Formula  Space group  System  Theory  Remark  CBM effective mass [m₀]  measured
elpasolite ScNaCs2Cl6  -  biaxial ε∥ = +2%, (001) plane  rSCAN  doubtful: the result may have an error that comes from the set-up or the analysis  3.60  -
CO2  Pbcn  at 6 GPa  TASK  doubtful  2.39  -
davemaoite (CaSiO3)  Pm-3m  -  AM05  -  0.39  -
GeBr4  C2/c  at 8 GPa  PBEsol+D3  -  0.81  -
GeH3Cl  Cmc21  at 4 GPa  r2SCAN+D3(BJ)-ATM  doubtful  0.50  -
Na4ZnP2  R-3m  -  vdW-DF-cx  -  0.20  -
SrAsH  R3m  -  r²SCAN  -  0.38  -
WMg3O6  R3  -  TASK  -  2.72  -
MgSrS2  Pmmn  -  r²SCAN  -  0.48  -
Zn3Cd4MgS8  P3m1  ε_[0001] = -0.8%, uniaxial  r²SCAN  -  0.20  -
ordered Al0.75Ga0.25O  C2  -  r²SCAN  doubtful  0.87  -
NbAlLu2O7  Cm  biaxial ε∥ = +0.8%, (001) plane  LAK  doubtful  2.79  -
C2Cl3N  P21/c  at 1.5 GPa  r2SCAN+D3(BJ)  -  1.23  -
Ne  Im-3m  +3% biaxial strain in the (001) plane  TASK  -  0.76  unstrained Ne (solid, Fm-3m): electron mass 0.5 m_e (from Wannier series of Xe impurity, impurity exciton spectra)
ZnTiO3  Pnma  -  PBEsol  doubtful  0.90  -
SnZnBeGeP4  Aem2  -  r²SCAN  -  0.25  -
PbCs2F2Br4  I4/mmm  with the lattice vectors of Cs2PbF2Cl4  PBEsol  -  0.32  -
LaY3Hf4O14  R-3m  -1.5% biaxial strain in the (0001) plane  vdW-DF2  -  0.70  -
WTiAg2O6  R3  -  r²SCAN  -  1.79  -
beta-cristobalite SiO2  I-42d  biaxial ε∥ = +1.2%, (100) plane  GLLB-SC  -  0.61  SiO2 (amorphous): electron mass 0.5 m_e (film, tunnelling effective mass, thermally grown thin oxide, Fowler-Nordheim tunnelling)
Zn4SnMgO6  P3  -  PBEsol  -  0.43  -
C3H12GaN  R3m  at 8 GPa  HSE06+D3  doubtful  1.53  -
YLa3Mg2O8  Amm2  -  MGGAC  -  0.55  -
BiBaCs  P4/nmm  at 3 GPa  PBEsol  doubtful  0.91  -